r2SCAN + T-matrix and Boltzmann transport gives a substitutional Nb impurity at the Si site in 4H-CSi (4H, Si(k) site, neutral charge state, 1 unpaired electron, defect concentration 1 × 10²⁰ cm⁻³, directionally averaged) (remark: this method missed its lab check; leaves out scattering by the defect's spin or reorientation; rough, as its electronic state depends on the k-points; the force constants are rough) a phonon thermal conductivity at 300 K with the defect's mass mismatch but unchanged force constants of 195 W/(m K) and a lattice thermal conductivity at 300 K with defect scattering from force-constant changes only of 210 W/(m K).
PBEsol (partly with r2SCAN force constants) + T-matrix and Boltzmann transport gives a substitutional P impurity at the O site in bixbyite In$_2$O$_3$ (No. 206) (relaxed off-site P, interstitial–vacancy-like configuration, defect charge +3, excluding scattering by free electrons and holes) (remark: the same calculation in r2SCAN missed its lab check on dopants that give free carriers; the defect's scattering is probably a little low; rough, as it's largely extrapolated to long waves) a lattice part of the thermal conductivity at 300 K with 1 × 10²¹ defects per cm³ of 2.96 W/(m K).
PBEsol (partly with r2SCAN force constants) + T-matrix and Boltzmann transport predicts that a substitutional Au impurity at the Ga site in monoclinic Ga$_2$O$_3$ (oct. Ga site, uncharged, defect conc. 1E20/cm³, cell edges a > c > b) (remark: the same calculation in r2SCAN missed its lab check) has an a-axis phonon thermal conductivity at 300 K of 10.5 W/(m K), a lattice thermal conductivity along the b axis at 300 K of 16.6 W/(m K) and a lattice thermal conductivity perpendicular to the ab plane at 300 K of 13.4 W/(m K).
PBEsol (partly with r2SCAN force constants) + T-matrix and Boltzmann transport predicts that Cu in an interstitial position in AlSb (charge state +1, free-carrier scattering neglected, defect concentration 1 × 10²⁰ cm⁻³) (remark: the same calculation in r2SCAN missed its lab check on dopants that give free carriers; the defect's scattering is probably a little low; rough, as an atom is too loosely held to be harmonic) has a lattice thermal conductivity at 300 K with defect scattering from force-constant changes only (defect mass neglected) of 29.1 W/(m K).